Task: estimate the r2SCAN meta-GGA result for Br₅Cs₂ITh [I4mm, no. 107] (remark: doubtful).
Answer: harmonic average of the effective mass of holes over crystal directions 1.186 mₑ

Q: What does r2SCAN+rVV10 give for Ga3B2P5 [Imm2]?
A: The harmonic average of the effective mass of holes over crystal directions is 0.364 mₑ.